First-principles data

1. Y2GaIrW2O12 in Pc: DFT-r2SCAN formation energy per atom -2.55 eV atom⁻¹
2. SrCu2O4 in I41/amd: DFT-HSE06 formation energy per atom -1.23 eV atom⁻¹
3. LiYC in P42/mmc, #131, no spin: DFT-r2SCAN formation energy per atom -0.12 eV atom⁻¹
4. InRh(BO3)2 in R-3, #148: DFT-r2SCAN formation energy per atom -2.01 eV atom⁻¹
5. Na4ZnTeO6 in C2/m, #12: DFT-HSE06 formation energy per atom -1.52 eV atom⁻¹
6. CrTi4O11 in P21/m: r2SCAN+rVV10 formation energy per atom -2.91 eV atom⁻¹
7. Y3Si4 in Cmcm, #63: r2SCAN+rVV10 formation energy per atom -0.78 eV atom⁻¹
8. LiReO4 in I41/acd, #142: DFT-r2SCAN formation energy per atom -1.97 eV atom⁻¹ [measured: LiReO4 (phase not stated): formation enthalpy = -1060.4 kJ/mol (298.15 K)]
9. Y2Ni2Cd in P4/mbm, #127: DFT-PBEsol formation energy per atom -0.43 eV atom⁻¹
10. BeZnSn2As4 in I-4, #82: DFT-r2SCAN formation energy per atom -0.25 eV atom⁻¹
11. Sr7Ti6Nb2O24 in R32: DFT-HSE06 formation energy per atom -3.18 eV atom⁻¹
12. Rb2LiFeF6 in Fm-3m: r2SCAN+U formation energy per atom -2.98 eV atom⁻¹
13. LaBi10AuTa4O28 in P1, #1: DFT-r2SCAN formation energy per atom -1.97 eV atom⁻¹
14. Au in Pmmm, #47: r2SCAN+rVV10 formation energy per atom 0.06 eV atom⁻¹
15. YBiAl2O6 in R3, #146: DFT-r2SCAN formation energy per atom -2.92 eV atom⁻¹
16. Mg31HgO32 in Pm-3m, #221, no spin: DFT-r2SCAN formation energy per atom -2.89 eV atom⁻¹
17. RaSiN2 in I-42d: r2SCAN+D4 formation energy per atom -1.20 eV atom⁻¹
18. HfIr5Ga2 in P4/mmm, #123: DFT-r2SCAN formation energy per atom -0.38 eV atom⁻¹
19. K2Sr2Mg5TiSnSb6TeO30 in P3, #143: DFT-r2SCAN formation energy per atom -2.20 eV atom⁻¹
20. HfZr2O6 in P21/c: DFT-HSE06 formation energy per atom -3.61 eV atom⁻¹
21. TiRe2 in I4/mmm: DFT-r2SCAN formation energy per atom -0.40 eV atom⁻¹
22. Co2Pd in I4/mmm, #139: DFT-r2SCAN formation energy per atom 0.05 eV atom⁻¹
23. RbSc3Ta2W2O16 in P2/c: DFT-HSE06 formation energy per atom -2.92 eV atom⁻¹
24. Ta2WSiTe6 in Pnma, #62: r2SCAN+rVV10 formation energy per atom -0.34 eV atom⁻¹